Simulation summary

We ran r²SCAN+rVV10 on RuO4 adsorbed on a full inhibitor layer of methanesulfonic acid (bound by MeSO3H → CH3SO3* + ½ H2; 5.6 per nm²), less one molecule per cell, on clean TiN(100) (A = 1.78 nm² per cell) and found that its shortest distance from the molecule's O to the surface's Ti is 1.75 angstrom, its h(Ru) of the precursor above the uppermost heavy atom of the unperturbed layer is -0.7 angstrom and its net Bader charge on the adsorbed molecule is -1.44 e.
When the reaction [C6H6N]* + Hf(OiPr)4 → OiPr* + [C6H6N]Hf(OiPr)3 (Hf(OiPr)4 = tetraisopropoxohafnium) at a full inhibitor layer of aniline (bound by aniline + OH* → C6H6N* + H2O; 4.2 per nm²), less one molecule per cell, on amorphous HfO2 with 6.7 OH per nm² (1.19 nm² cell, gas at 10 Pa) is calculated with transition-state theory on HSE06-D3(BJ)//r²SCAN+rVV10 (remark: not checked against measurements; from a constrained structure, not a true saddle; one patch of a glass that a learned potential made; with estimated vibrations), the log10 of the fraction of impinging molecules that react at 250 °C is -7.7.
We ran transition-state theory on r²SCAN+rVV10 on the reaction Cl* + Hf(MeCp)2Me(OMe) → Me* + Hf(MeCp)2Cl(OMe) (Hf(MeCp)2Me(OMe) = methoxo(methyl)bis(methylcyclopentadienyl)hafnium) on α-cristobalite SiO2(101) surface with 4.9 Cl atoms per nm² (supercell area 1.63 nm², p_gas = 10 Pa) (remark: this method missed its lab check on sticking probabilities; a higher saddle may lie on the way; with estimated vibrations) and found that its log10 of the frequency factor for reaction of the adsorbed molecule in s⁻¹ at 250 °C is 9.4 and its log10 of the forward rate constant from the adsorbed state (s⁻¹) at 250 °C is -1.6.
We ran transition-state theory on r²SCAN+rVV10 on HfCl4 adsorbed on a full inhibitor layer of FC6H4NH2 (bound by FC6H4NH2 → C6H5NF* + ½ H2; 2.7 per nm²), less one molecule per cell, on clean tungsten (110) surface (A = 1.48 nm² per cell) (remark: not checked against measurements; with estimated vibrations) and found that its activation energy of non-dissociative desorption at 250 °C (Arrhenius) is 1.91 eV, its log10 of the frequency factor for molecular desorption in s⁻¹ at 250 °C is 18.3, its log10(k_des/s⁻¹) for molecular desorption at 150 °C is -4.4, its log10(k_des/s⁻¹) for molecular desorption at 250 °C is -0.1 and its log10(k_des/s⁻¹) for molecular desorption at 350 °C is 2.9.
When the reaction MoCl5 → MoCl4* + Cl* at a full inhibitor layer of aniline (bound by aniline → C6H6N* + ½ H2; 3.3 per nm²), less one molecule per cell, on bare Ru(10-10) (0.92 nm² cell, gas at 10 Pa) is calculated with transition-state theory on r²SCAN+rVV10 (remark: not checked against measurements; r2SCAN+rVV10's magnetism here may be an artefact; the inhibitors move aside, over an unknown barrier; with estimated vibrations), the log10(forward TOF / s⁻¹) at 400 °C, without the back reaction is 4.1.
We ran HSE06-D3(BJ)//r²SCAN+rVV10 on the reaction O-[C3H9Si]* + Ru(EtCp)2 → O-Ru(EtCp)* + [C3H9Si]EtCp (Ru(EtCp)2 = bis(ethylcyclopentadienyl)ruthenium) at a full inhibitor layer of (dimethylamino)trimethylsilane (bound by SiMe3(NMe2) + H* → SiC3H9* + C2H7N; 2.8 per nm²) on native oxide of Co metal (wurtzite CoO(0001) model, 5.7 bridging OH groups per nm²) (A = 1.40 nm² per cell) (remark: not checked against measurements; from a constrained structure, not a true saddle) and found that its ΔE_TS (vs. separated reactants) is 6.06 eV and its energy barrier with respect to the adsorbed state is 6.71 eV.
When the reaction Ru(tmm)(CO)3 → Ru(tmm)(CO)2* + CO* (Ru(tmm)(CO)3 = tricarbonyl(trimethylenemethane)ruthenium) on bare Cu(110) (1.08 nm² cell) is calculated with optB88-vdW//r²SCAN+rVV10 (remark: r2SCAN+rVV10 missed its lab check on barriers; a higher saddle may lie on the way; the adsorbed molecule has a nearly broken bond), the energy barrier with respect to the adsorbed state is 0.84 eV.
We ran ωB97M-V//r²SCAN+rVV10 on the reaction [C2H4S2]H* + Ru(EtCp)2 → [C2H4S2]Ru(EtCp)* + EtCpH (Ru(EtCp)2 = bis(ethylcyclopentadienyl)ruthenium) at a full inhibitor layer of 1,2-ethanedithiol (bound by ethanedithiol + NH2* → C2H5S2* + NH3; 3.4 per nm²) on a-Si3N4 slab terminated by NH2 (4.3 nm⁻²) and NH (4.3 nm⁻²) (A = 1.16 nm² per cell) (remark: not checked against measurements; crowded by its periodic images; its edge-sharing tetrahedra may be unusually reactive; one patch of a glass that a learned potential made; the reference layer relaxed to a lower form; the slab has a lower form) and found that its energy barrier with respect to the adsorbed state is 2.19 eV.
When the reaction Ru(acac)2(CO)2 → RuC12H14O6* (in which its C bonds to the surface's O; Ru(acac)2(CO)2 = bis(acetylacetonato)dicarbonylruthenium) on non-crystalline TiO2 with 4.1 surface OH groups per square nanometer (A = 1.46 nm² per cell) is calculated with rev-vdW-DF2//r²SCAN+rVV10 (remark: r2SCAN+rVV10 missed its lab check on barriers; one patch of a glass that a learned potential made), the ΔE_TS (vs. separated reactants) is 0.06 eV.
When the reaction O-H* + Hf(OiPr)4 → O-Hf(OiPr)3* + iPrOH (Hf(OiPr)4 = tetraisopropoxohafnium) on non-crystalline Al2O3 with 7.2 surface OH groups per square nanometer (A = 2.22 nm² per cell) is calculated with HSE06-D3(BJ)//r²SCAN+rVV10 (remark: r2SCAN+rVV10 missed its lab check on barriers; a lower path may exist; includes a surface proton's move; one patch of a glass that a learned potential made; the slab has a lower form), the energy barrier with respect to the adsorbed state is 0.45 eV.